Calculations on a surface Ti atom (bonded to 5 O, and to F of the adsorbate; 1.5 Å below the adsorbate-free surface's top heavy atom) beside reacted HF (split into F (on Ti) and H (on O)) on anatase TiO2(001) hydroxylated to 4.7 terminal OH groups/nm² (at a coverage of 0.78/nm²) with r2SCAN ΔSCF on r2SCAN+rVV10 geometries (remark: its lab check passed, but had no case like this; the real surface's full reconstruction is left out; other products may be lower; less sure for a transition metal in a compound) yield a ΔEB(Ti 2p3/2) relative to the substrate line of -0.02 eV, a Ti 2p3/2 initial-state shift vs. the substrate line of -0.31 eV and a final-state contribution to the Ti 2p3/2 core-level shift relative to the substrate peak of 0.29 eV.